LAK on r2SCAN geometries predicts that an O atom (bonded to 1 In, 2 Ga and 1 Zn; to 1 In, 1 Ga and 2 Zn without the defect; 2.77 Å from the defect) at interstitial H (charge -1; as a hydroxyl; nearest metals Zn at 2.3 Å, Zn at 2.4 Å, In at 2.6 Å, Ga at 2.6 Å and Ga at 2.7 Å) in amorphous mixed oxide of indium, gallium and zinc in the atomic proportions 2:3:1 (remark: such values missed their lab check; a learned potential made the glass; metals trap two of the electrons, and in HSE06 such forms are almost never as stable as charge +1; includes a lasting rearrangement of the glass) has a ¹⁷O NMR quadrupolar coupling parameter C_Q of 2.20 MHz.

r²SCAN predicts that an O atom (bonded to 4 In; 3.04 Å from the defect) at an O vacancy holding one H (charge -1; as H on metal; the missing O was bonded to 3 In; nearest metals In at 1.8 Å, In at 2.2 Å, In at 2.2 Å, In at 2.9 Å and In at 3.6 Å) in amorphous In-Ga-Zn oxide (In:Ga:Zn = 10:1:1) (remark: such values missed their lab check; a learned potential made the glass; it may ionize in a larger cell; metals trap two of the electrons, and in HSE06 such forms are almost never as stable as charge +1) has a ¹⁷O NMR quadrupolar coupling parameter C_Q of -2.87 MHz and a η (EFG) of 0.84.

r²SCAN predicts that an O atom (bonded to 2 In and 1 Ga; 3.18 Å from the defect) at interstitial H (charge +1; as a hydroxyl; nearest metals Ga at 2.3 Å, In at 2.4 Å, Ga at 2.6 Å, In at 3.0 Å and In at 3.4 Å) in amorphous indium-gallium oxide (2:1 In:Ga) (remark: such values missed their lab check; a learned potential made the glass) has a ¹⁷O NMR quadrupolar coupling parameter C_Q of 4.01 MHz and a η (EFG) of 0.75.

r²SCAN gives an O atom (bonded to 1 Ga and 2 Zn; 3.38 Å from the defect) at an O vacancy (charge +2; the missing O was bonded to 4 Zn; nearest metals Zn at 2.4 Å, Zn at 2.5 Å, Zn at 2.7 Å, Zn at 2.8 Å and Zn at 3.2 Å) in amorphous gallium-zinc oxide (1:2 Ga:Zn) (remark: such values missed their lab check; a learned potential made the glass) a ¹⁷O NMR quadrupolar coupling parameter C_Q of 4.95 MHz and a η (EFG) of 0.65.

r²SCAN predicts that an O atom (bonded to 1 In and 3 Zn; 2.54 Å from the defect) at an O vacancy with one H 2.6 Å away (charge -1; as H on metal; the missing O was bonded to 2 In and 1 Zn; the metals nearest to the vacant site are Zn at 1.7 Å, In at 1.7 Å, In at 1.9 Å, In at 3.2 Å and Zn at 3.7 Å) in amorphous indium-zinc oxide (1:2 In:Zn) (remark: such values missed their lab check; a learned potential made the glass; metals trap two of the electrons, and in HSE06 such forms are almost never as stable as charge +1) has a ¹⁷O NMR quadrupolar coupling parameter C_Q of 1.24 MHz and a η (EFG) of 0.11.

LAK on r2SCAN geometries predicts that an O atom (bonded to 3 Ga; 2.64 Å from the defect) at an O vacancy holding one H (charge -1; as H on metal; the missing O was bonded to 2 Ga and 2 Zn; nearest metals Ga at 1.8 Å, Zn at 2.1 Å, Zn at 2.1 Å, Ga at 2.4 Å and Ga at 3.3 Å) in amorphous gallium-zinc oxide (2:1 Ga:Zn) (remark: such values missed their lab check; a learned potential made the glass; metals trap two of the electrons; includes a lasting rearrangement of the glass) has a ¹⁷O NMR quadrupolar coupling parameter C_Q of 4.78 MHz.

HSE06 on r2SCAN geometries predicts that an O atom (bonded to 1 Ga and 2 Zn at 1.82 to 2.03 Å) in amorphous mixed oxide of indium, gallium and zinc in the atomic proportions 1:4:1 (defect-free, melt-quenched sample 5) (remark: such values missed their lab check; a learned potential made the glass) has a ¹⁷O NMR quadrupolar coupling parameter C_Q of 4.83 MHz.

LAK on r2SCAN geometries predicts that an O atom (bonded to 3 Ga; 3.19 Å from the defect) at an O vacancy (charge +2; the missing O was bonded to 1 In and 2 Ga; nearest metals Ga at 2.1 Å, Ga at 2.4 Å, In at 2.5 Å, Ga at 3.6 Å and Ga at 3.6 Å) in amorphous indium-gallium oxide (1:5 In:Ga) (remark: such values missed their lab check; a learned potential made the glass; includes a lasting rearrangement of the glass; the sign means little, as η is near 1) has a ¹⁷O NMR quadrupolar coupling parameter C_Q of 4.66 MHz.